compound & space group & case & measured & functional & remark & result \\
\hline
CoIrBe2 & Fm-3m & - & - & DFT-r2SCAN & - & shear modulus 116 GPa; Young's modulus 292 GPa \\
Tl2SnAs2O6 & P-3m1 & - & - & r2SCAN+rVV10 & - & density 7.04 g/cm³; energy above competing phases 17 meV/atom; cohesive energy 4.22 eV/atom \\
InRh$_2$S$_4$ & Fd$\bar{3}$m, cubic & - & - & DFT-r2SCAN & - & density 5.43 g/cm³; energy above competing phases 54 meV/atom; cohesive energy 4.20 eV/atom; states at Fermi level 0.50 per eV per atom \\
alacranite (As$_8$S$_9$) & P2/c, monoclinic & Sb replacing S & - & r2SCAN+rVV10, against HSE06's band edges & - & defect's donor level, below the conduction-band bottom 1.47 eV; defect's acceptor level, above the valence-band top 1.70 eV; defect's deepest level, from the nearer band edge 0.93 eV; peak of the defect's emission 1.50 eV; defect's classical barrier to capture 2.74 eV \\
Sr$_2$Bi$_2$O$_5$ & P2$_1$/m, monoclinic & - & Sr2Bi2O5 (phase not stated): density = 6.628 g/cm³ (from XRD lattice parameters) & DFT-HSE06 & - & theoretical least direct gap 3.34 eV; theoretical band gap with spin-orbit coupling 3.23 eV; density 6.47 g/cm³; energy above competing phases -29 meV/atom \\
elpasolite Rb$_2$NaFeF$_6$ & - & (100) surface & - & r2SCAN+U & - & surface energy 0.51 J/m² \\
HoTa3O9 & P21/m & - & - & DFT-r2SCAN & - & formation energy -3.32 eV per atom \\
YRh$_2$Sn & I4/mmm, tetragonal & (100) surface & - & DFT-r2SCAN & - & work function 3.63 eV \\
L10 FePd & - & (101) surface & - & DFT-r2SCAN & - & surface energy 1.79 J/m² \\
GaHf$_{23}$N$_{12}$ & Pmm2, orthorhombic & - & - & DFT-r2SCAN & - & density 13.05 g/cm³; energy above competing phases 133 meV/atom; cohesive energy 7.00 eV/atom; states at Fermi level 0.41 per eV per atom \\
SnSbTe3 & R-3 & - & - & r2SCAN+rVV10 & - & volume 34.8 Å³ per atom \\
NiPtAl$_2$ & P4/mmm, tetragonal & (111) surface, no spin & - & DFT-r2SCAN & - & surface energy 1.59 J/m² \\
CuGeSbSe & R3m, rhombohedral & - & - & DFT-r2SCAN & - & volume 24.4 Å³ per atom \\
AgAsO3 & R-3 & (11-23) surface & - & DFT-r2SCAN & - & ionization energy 6.46 eV \\
Bi15Sc16RuO48 & R3 & - & - & DFT-r2SCAN & - & shear modulus 44 GPa; Young's modulus 116 GPa \\
Ag2CdSnSe2S2 & Pc & - & - & r2SCAN+rVV10 & - & density 5.37 g/cm³; energy above competing phases 11 meV/atom; cohesive energy 3.25 eV/atom \\
TlLuTe$_2$ & R$\bar{3}$m, rhombohedral & - & - & DFT-r2SCAN & - & magnetic moment 0.00 μB per atom \\
YCu$_2$ & Imma, orthorhombic & (011) surface & - & DFT-r2SCAN & - & surface energy 1.19 J/m² \\
Rh$_3$Cu$_2$Sb & P$\bar{6}$2m, hexagonal & (11$\bar{2}$1) surface & - & r2SCAN+rVV10 & - & surface energy 2.02 J/m² \\
HgBiSb & C2/m, monoclinic & - & - & HSE06 with spin-orbit coupling & - & theoretical band gap 0.00 eV \\
Rb$_3$Y(BO$_3$)$_2$ & Pnnm, orthorhombic & neutral B vacancy, B-rich & - & DFT-r2SCAN & - & formation energy 9.65 eV \\
HfAsTe & Immm & - & - & r2SCAN+rVV10 & - & energy of the cheapest swap of two unlike atoms 0.99 eV \\
BaSrNb2O6 & Fm-3m & - & - & DFT-r2SCAN & - & shear modulus 96 GPa; Young's modulus 246 GPa \\
Hf$_2$ZnN & P6$_3$/mmc, hexagonal & slab: large & - & RPBE & −1.26 eV on another face & adsorption energy of H by RPBE -0.99 eV \\
MgAg$_3$In$_3$ & R3m, rhombohedral & - & - & DFT-r2SCAN & - & volume 21.2 Å³ per atom \\
La27RhPt17 & P1 & (11-1) surface & - & DFT-r2SCAN & - & surface energy 0.81 J/m² \\
LiNb$_5$O$_8$ & P2$_1$/c, monoclinic & (10$\bar{2}$) surface & - & DFT-r2SCAN & - & surface energy 0.63 J/m² \\
La$_6$Ir$_3$Te & P2$_1$/m, monoclinic & - & - & r2SCAN+rVV10 & - & bulk modulus 58 GPa \\
thortveitite (Sc2Si2O7) & C2/m & (20-1) surface & - & DFT-r2SCAN & - & surface energy 1.12 J/m² \\
Mg$_3$IrO$_6$ & R$\bar{3}$, rhombohedral & - & - & r2SCANh & - & formation energy -2.05 eV per atom \\
Au$_5$ZnGa & Cm, monoclinic & - & - & DFT-r2SCAN & - & magnetic moment 0.00 μB per atom \\
BeGa$_2$Te$_4$ & I$\bar{4}$, tetragonal & neutral Te vacancy, Te-rich & - & r2SCAN+rVV10 & - & formation energy 2.37 eV \\